First-principles data

Li3Ca2NbO6 in C2/m, no. 12 by r²SCAN → mean Bader charge on lithium atoms 0.90 e, mean Bader charge on calcium atoms 1.54 e, mean Bader charge on niobium atoms 2.79 e, mean Bader charge on oxygen atoms -1.43 e